a single Mo adatom on Ru(0001) with Sn in a quarter of its top layer was studied in r2SCAN+rVV10 (remark: not checked against measurements; the slab's magnetism may be an artefact; the added element's arrangement is assumed), where its activation energy for adatom hopping along the easiest direction equals 1.650 eV and its activation barrier for atomic exchange between the adatom and the surface layer equals 1.875 eV.

isolated W_ad on pseudomorphic W_2ML/Mo(110) was studied in RPBE (remark: not checked against measurements; the added element's arrangement is assumed), where its activation energy for adatom hopping along the easiest direction equals 0.903 eV.

Within DFT-PBEsol, an isolated Cu adatom on Cu(111) with 0.25 ML of Mn substituted into the surface layer (remark: not checked against measurements; the added element's arrangement is assumed) is found to have an activation energy for adatom hopping along the easiest direction of 0.253 eV.